{"compound": "Ti2WCu (110) surface", "space_group": "#123", "system": "t_film = 8.9 Å", "method": "PET-OMAD-S (machine-learned potential)", "surface energy [J/m2]": 2.19}
{"compound": "KRuPb2O6 (010) surface", "space_group": "#14", "system": "t_film = 6.3 Å", "method": "HSE", "largest spin moment on one atom [μB]": 0.835}